Simulation summary

Compound, Space group, System, expt., Method, Remark, Result
trigonal Y3Sc2InN6, P3m1, -, -, GGA-PBE, -, harmonic average of the effective mass of holes over crystal directions 0.579 mₑ
rhombohedral Mg2GeSnO6, R3, -, -, GGA-PBEsol, -, harmonic average of the effective mass of holes over crystal directions 1.881 mₑ
PbMgSeTe, R3m, -, -, GGA-PBEsol, -, harmonic average of the effective mass of holes over crystal directions 0.371 mₑ
rhombohedral LiSbTi2S6, R3, +1.5% [0001] uniaxial strain, -, GGA-PBE, doubtful, harmonic average of the effective mass of holes over crystal directions 2.279 mₑ
monoclinic ScBiO3, Cc, -, -, r²SCAN+rVV10, doubtful, harmonic average of the effective mass of holes over crystal directions 1.707 mₑ
rhombohedral CaZnC2O6, R-3, -, -, AM05+U, -, harmonic average of the effective mass of holes over crystal directions 2.464 mₑ
YSc2In2N5, R3m, -0.75% uniaxial strain along [11-20], -, GGA-PBEsol, -, harmonic average of the effective mass of holes over crystal directions 0.407 mₑ; strain energy E_s 0.709 meV per atom; uniaxial stress (tension positive) -2.333 GPa
rhombohedral Al5P2As3, R3m, +1% biaxial strain parallel to (0001), -, DFT-LDA, -, harmonic average of the effective mass of holes over crystal directions 0.273 mₑ; strain energy E_s 2.303 meV per atom; average of the two in-plane principal stresses (tension taken as positive) 1.724 GPa
orthorhombic TiGeO4, Pmmm, "+2% strain along [100], no Poisson relaxation", -, WC, -, harmonic average of the effective mass of holes over crystal directions 1.710 mₑ
K2TaNbO6, P4/mmm, -, -, WC, doubtful, harmonic average of the effective mass of holes over crystal directions 1.828 mₑ
Si3GeP4SeO, P1, -, -, GGA-PBEsol, doubtful, harmonic average of the effective mass of holes over crystal directions 0.269 mₑ
calcite LuBO3, R-3c, +2% biaxial strain parallel to (0001), -, PBE+D3(BJ), -, harmonic average of the effective mass of holes over crystal directions 1.359 mₑ; strain energy E_s 7.832 meV per atom; average of the two in-plane principal stresses (tension taken as positive) 5.428 GPa
orthorhombic Ta2O5, Pmm2, -3% biaxial strain parallel to (001), -, r2SCAN meta-GGA, -, harmonic average of the effective mass of holes over crystal directions 1.921 mₑ; average of the two in-plane principal stresses (tension taken as positive) -11.89 GPa
rhombohedral KInS2, R-3m, +0.75% biaxial strain parallel to (0001), -, GGA-PBE, -, harmonic average of the effective mass of holes over crystal directions 0.697 mₑ
rhombohedral AgCuBr2, R3m, "+2.25% strain along [0001], no Poisson relaxation", -, GFN1-xTB (tight binding), doubtful, harmonic average of the effective mass of holes over crystal directions 2.857 mₑ
Cu2WS2Se2, -, "isolated sheet, under an in-plane biaxial strain of +0.8%", -, GGA-PBE, -, harmonic average of the effective mass of holes over crystal directions 0.531 mₑ
monoclinic HfSn3O8, P2/m, -, -, PBEsol+U, -, harmonic average of the effective mass of holes over crystal directions 1.599 mₑ
Cs2AuCuO2, C2/m, -, -, GGA-PBEsol, -, "harmonic average of the effective mass of holes over crystal directions 0.542 mₑ; Voigt–Reuss–Hill shear modulus 6.15 GPa; modulus of elasticity (Hill average) 16.72 GPa; ν_VRH 0.358; speed of sound (longitudinal, polycrystalline) 2.223 km s⁻¹"
monoclinic MgZn3O4, Cc, -2% biaxial strain parallel to (001), -, GLLB-SC, -, harmonic average of the effective mass of holes over crystal directions 0.985 mₑ
6H-ZnSe, P63mc, -, "ZnSe (zincblende, F-43m): hole mass = 0.6 m_e (300 K)", GGA-PBEsol, -, harmonic average of the effective mass of holes over crystal directions 0.236 mₑ
monoclinic InGa3Al2N6, Pm, -1% [010] uniaxial strain, -, r2SCAN meta-GGA, doubtful, harmonic average of the effective mass of holes over crystal directions 0.566 mₑ
cubic NaPb2O6I, Fm-3m, -, -, optB88-vdW, doubtful, harmonic average of the effective mass of holes over crystal directions 2.117 mₑ
orthorhombic MgZnO2, Pmn21, -2% biaxial strain parallel to (001), -, GGA-PBEsol, -, harmonic average of the effective mass of holes over crystal directions 0.845 mₑ; strain energy E_s 6.448 meV per atom; average of the two in-plane principal stresses (tension taken as positive) -4.258 GPa
InGa5N6, P3m1, "+3% biaxial strain in the (0001) plane, other dimensions held", -, GGA-PBEsol, -, harmonic average of the effective mass of holes over crystal directions 0.454 mₑ; strain energy E_s 26.37 meV per atom; average of the two in-plane principal stresses (tension taken as positive) 11.06 GPa
beta-quartz GeO2, P6222, -, -, GGA-PBE, doubtful, harmonic average of the effective mass of holes over crystal directions 3.556 mₑ
buetschliite (K2CaC2O6), -, "ε_biax = +3% in the (0001) plane, all other strains zero", -, PBE+D4, -, harmonic average of the effective mass of holes over crystal directions 2.552 mₑ
orthorhombic ZrGe2SiO8, Imm2, pressure: 4 GPa, -, r2SCAN meta-GGA, -, harmonic average of the effective mass of holes over crystal directions 1.527 mₑ
trigonal GeSi3O8, P3, "-4.5% strain along [1-100], no Poisson relaxation", -, GGA-PBEsol, doubtful, harmonic average of the effective mass of holes over crystal directions 2.496 mₑ
trigonal Al3As2Sb, P3m1, "ε_biax = +1.5% in the (10-10) plane, all other strains zero", -, r²SCAN+rVV10, -, harmonic average of the effective mass of holes over crystal directions 0.249 mₑ; strain energy E_s 5.616 meV per atom; average of the two in-plane principal stresses (tension taken as positive) 2.376 GPa
trigonal Cd2ZnI6, P-3m1, -, -, DFT-LDA, doubtful, harmonic average of the effective mass of holes over crystal directions 0.840 mₑ
InBN2, P-4m2, -, -, GGA-PBEsol, -, harmonic average of the effective mass of holes over crystal directions 0.301 mₑ
monoclinic ZrTiO4, Pc, -, -, PBEsol+U, doubtful, harmonic average of the effective mass of holes over crystal directions 2.923 mₑ